Computed values

1. fluorinated (111) surface of cubic bixbyite In2O3 with 3.4 bridging F atoms per nm², surface In atom (bonded to 5 O, and to Cl of the adsorbate; 1.6 Å below the adsorbate-free surface's top heavy atom) beside reacted HCl (split into Cl (on In) and H (on O)), adsorbate coverage of 0.56 per nm²: r2SCAN ΔSCF on r2SCAN+rVV10 geometries (remark: its lab check passed, but had no case like this; other products may be lower) ΔEB(In 3d5/2) relative to the substrate line 0.93 eV, initial-state contribution to the In 3d5/2 core-level shift relative to the substrate peak 0.87 eV, screening component of the substrate-referenced indium 3d5/2 binding-energy shift 0.06 eV
2. wurtzite gallium(III) nitride [P63mc, #186], Ga-site Ca (Ca_Ga), charge 0, spin 1/2, about Cs symmetry, nucleus: Ga with 4 N at 1.93 to 1.95 Å, 4.67 Å from the atom with the most spin, mean of 2 alike: HSE06 CQ(⁶⁹Ga) -5.43 MHz, asymmetry of the EFG tensor 0.82, Voronoi atomic spin population ρ 0.003 electrons, PAW-sphere p spin population of the atom 0.004 electrons, d-orbital spin population in the atom's PAW sphere 0.002 electrons
3. the reaction Pt(CH3)2(CO)2* → Pt(CH3)2(CO)* + CO* on Si-terminated PtSi(011) (axes b < a < c) precovered with 3.8 CH3 per nm², 1.58 nm² cell: rev-vdW-DF2 Pt-C bond length in the transition state (breaking bond) 3.01 Å, abs(ν_imag) at the TS, rigid slab 62 cm⁻¹, Q_ads^TS (Bader, net) -0.94 e, ΔZPE‡ (forward) -0.04 eV
4. β-Si3N4(0001) with 6.0 NH2/nm² and 6.0 NH/nm², gain peak (mostly the Mo-N stretch of N bonded to C and Mo) in the infrared difference spectrum (after less before, reacting groups only, field normal to the surface, 20 cm-1 line width) of the step N-H* + Mo(NtBu)2(NMe2)2 → N-Mo(NtBu)2(NMe2)* + HNMe2, lateral cell size 1.5 nm²: r2SCAN+rVV10 (remark: not checked against measurements; the product may have lower forms) height-matched single-line IR intensity gained per simulation cell 33 km/mol
5. cubic yttrium(III) oxide [Ia-3, #206], Y-site Bi (Bi_Y), charge +1, spin 1/2, on the Y site with 6 O at a mean 2.28 Å, about S6 symmetry, nucleus: O with 1 Bi at 2.26 Å and 3 Y at 2.29 to 2.37 Å, 2.26 Å from the atom with the most spin, mean of 6 alike: HSE06 (remark: this charge is never the stable one) a_iso(¹⁷O) -40.4 MHz, ¹⁷O anisotropic HFCC A_aniso (A∥ = A_iso + 2A_aniso) -20.2 MHz, nuclear quadrupole coupling constant of ¹⁷O -4.25 MHz, asymmetry of the EFG tensor 0.14, Voronoi atomic spin population ρ 0.124 electrons, atomic s spin population ρs (PAW sphere) 0.005 electrons
6. thermal ALD of Ni2Al3 on Al-terminated Ni2Al3(10-11) from NiCp2, then Al(N(CH3)2)3, then H2, doses: 10 Pa for 2 s then 100 Pa for 10 s then 100 Pa for 10 s, with 5 s purges: a mean-field microkinetic model on rev-vdW-DF2 (worse than guessing on published processes) (remark: this model missed its lab check; the model has no sink for the precursor's carbon, so any that stays limits growth; saturation is unsure, as dense layers rebuild the surface; no growth of Ni2Al3, with solid C favoured; that may be false, as this functional puts deposition too far uphill) net areal density of Al atoms added per cycle at 200 °C 0.00 atoms/nm², net areal density of Ni atoms added per cycle at 200 °C 0.00 atoms/nm²
7. the reaction CF2C(O)CHC(CF3)O* → CF3C(O)CHC(CF)O* + F* on Al/Cu-terminated θ-CuAl2(101): RPBE//rev-vdW-DF2 (remark: the saddle has no imaginary mode on a rigid slab) ETS − EIS, with the adsorbed reactant as initial state 0.58 eV
8. 4H-silicon carbide, O–P complex (O_i–P_C), 4H polytype, charge 0, spin 1/2, on the quasi-cubic site of C, about C1 symmetry, nucleus: C with 4 Si at 1.84 to 1.89 Å, 1.87 Å from the atom with the most spin: PBEsol on HSE06 geometries (remark: this charge is never the stable one; probably depends on the cell's size; sensitive to the k-mesh; rough, as it's sensitive to the k-mesh) carbon-13 contact hyperfine coupling 49.3 MHz, dipolar ¹³C hyperfine coupling constant T (A∥ = a_iso + 2T) 0.64 MHz
9. the reaction CH2CHCHC* → CHCHCHC* + H* on Al/Cu-terminated η2-CuAl(001) (axes b < c < a): r2SCAN+rVV10//rev-vdW-DF2 (remark: not checked against measurements) energy change of the surface reaction, each species adsorbed on its own 0.48 eV
10. N_Si with additional H near the SiO2/Si(001) interface of model 2, at a depth of 3.1 Å in the Si from interface 1: HSE06 (remark: one site in one model; not checked against measurements) defect binding energy (positive if binding is favorable) relative to H_i placed 7.0 Å inside the Si, with the Fermi energy at the VBM of Si 1.52 eV, binding energy EB (reference: H interstitial 7.0 Å into the Si, EF = (EC + EV)/2 in Si, positive means bound) 2.27 eV, binding energy Eb vs. H_i located 7.0 Å into the Si (EF at the Si CBM, positive = bound) 1.88 eV
11. rutile (titania), Ti-site Ir (Ir_Ti), spin state with total moment 2 μB for defect charge +1 and 1 μB for defect charge 0: HSE06 (remark: depends on the cell's size; the host also self-traps holes; such barriers missed their lab check, and real ones can be far lower) classical h⁺ capture barrier (CCD curve crossing, q_initial = 0) 0.25 eV, Marcus-theory energy barrier to hole capture, initial charge 0 0.24 eV
12. amorphous HfO2 bearing 6.7 fluorine atoms per square nanometer, C atom (bonded to O and 2 C; one of 2 alike) of intact adsorbed acetylacetone (enol), adsorbate coverage of 0.84 per nm²: HSE06 ΔSCF on r2SCAN+rVV10 geometries (remark: its lab check passed, but had no case like this; one small patch, and a learned potential made the glass; the surface is metastable, as it has a lower form; less sure, as electrons probably drifted into a level that the hole pulls down) C 1s BE (vs. E_vac of the adsorbate-free surface, one-point calibration to experiment) 293.82 eV